crystal & space group & functional & vL (polycrystal) [km/s] & aggregate shear-wave velocity VS [km/s] & Debye temperature derived from elastic moduli [K] & experiment \\
\hline
SrLaCuIn & F-43m & PET-MAD-S 1.6 (machine-learned potential) & 3.246 & 1.669 & 182.2 & - \\
SrCu5 & F-43m & PET-OMAD-S (machine-learned potential) & 3.867 & 1.544 & 211.5 & - \\
AlB5Sb5As & Pm & PBEsol & 5.824 & 3.564 & 441.3 & - \\
Ca2HgSi & Fm-3m & LDA & 4.216 & 2.473 & 286.6 & - \\
GaAlB2As4 & Cm & PBEsol & 6.130 & 3.667 & 463.2 & - \\
Ba4Bi3SbO10 & P1 & HSE06 & 3.188 & 1.798 & 223.4 & - \\
Pb2HfTiO6 & Cm & PBEsol+U & 4.498 & 2.270 & 313.7 & - \\
Y4Se3STe2 & C2 & PBEsol & 3.909 & 2.177 & 231.2 & - \\
TiNiCuAl & F-43m & PET-OMAD-S (machine-learned potential) & 5.980 & 3.059 & 436.6 & - \\
CsRbAuBr & F-43m & PET-MAD-S 1.6+D3(BJ) (machine-learned potential) & 1.551 & 0.791 & 79.48 & - \\
MgTaRuIr & F-43m & PBEsol & 5.378 & 3.004 & 404.2 & - \\
CaFeO4 & I41/a & PBEsol & 5.982 & 3.028 & 440.7 & - \\
HgTlInSnI4 & Cm & PBEsol & 2.063 & 1.075 & 108.4 & - \\
NaCl-type potassium bromide & - & PET-OMAD-S (machine-learned potential) & 3.001 & 1.670 & 169.1 & longitudinal speed of sound = 3.08 km/s (298 K), transverse speed of sound = 1.696 km/s (rock salt, single crystal, 300 K, Hill average of single-crystal constants, ultrasonic pulse), Debye temperature = 174 K (near absolute zero) \\
VNi2Al2Ga & I4/mmm & PBEsol & 6.343 & 3.283 & 472.8 & - \\
MgBe3Se4 & P-43m & PBEsol & 5.373 & 2.932 & 364.2 & - \\